The lithium-hydrogen pair (Li_Ga–H_i) in monoclinic gallia (charge +1, spin 1, on the Ga site with 4 O at a mean 1.84 Å, about Cs symmetry, nucleus: Ga with 6 O at 1.93 to 2.07 Å, 2.0 Å from the atom with the most spin, mean of 2 alike) was studied in PBEsol on HSE06 geometries, where its ⁶⁹Ga quadrupolar coupling constant C_Q equals 11.3 MHz and its atomic spin population (Voronoi partitioning) equals -0.005 electrons. Within r2SCAN on HSE06 geometries, the arsenic-iron pair (As_N–Fe_Ga) in gallium(III) nitride (charge +2, spin 5/2, about Cs symmetry, nucleus: Ga with 4 N at 1.91 to 1.98 Å, 2.78 Å from the atom with the most spin) (remark: a state with opposed spins is lower; not HSE06's ground state; not a gapped ground state in this method; the sign means little, as η is near 1) is found to have a ⁶⁹Ga quadrupolar coupling constant C_Q of -17.7 MHz.